Calculated properties

* amorphous oxide with a metal composition of In:Ga:Zn = 3:1:1, O atom (bonded to 4 In; 3.32 Å from the defect) at interstitial H (charge -1; as a hydroxyl; nearest metals In at 2.7 Å, In at 2.7 Å, In at 3.0 Å, In at 3.3 Å and In at 3.5 Å): r2SCAN (remark: such values missed their lab check; a learned potential made the glass; it may ionize in a larger cell; metals trap two of the electrons, and in HSE06 such forms are almost never as stable as charge +1) electric quadrupole coupling constant C_Q of the O-17 nucleus 3.15 MHz, quadrupolar asymmetry 0.76
* electron-induced dipolar dissociation of gaseous SnH3(NCO) into SnH3⁺ and NCO⁻: ωB97M-V//ωB97X-D3(BJ) (remark: not checked against measurements) thermochemical threshold at 0 K 7.95 eV
* amorphous MoO3, OH coverage 4.1 nm⁻² (native MoOx model), MoCl5 adsorbed on a full inhibitor layer of 3-hexyne (bound by hexyne + H* → C6H11*; 2.7 per nm²), 1.46 nm² cell: r2SCAN+rVV10 (remark: not checked against measurements; one patch of a glass that a learned potential made) ΔE_ads for the molecularly adsorbed state (negative = stable) -0.87 eV
* anion dissociation (SbCl2Br⁻ → SbCl2⁻ + Br, gas phase): ωB97M-V//ωB97X-D3(BJ) (remark: not checked against measurements; a ground state's spin is unsure) dissociation energy (T = 0 K) 2.75 eV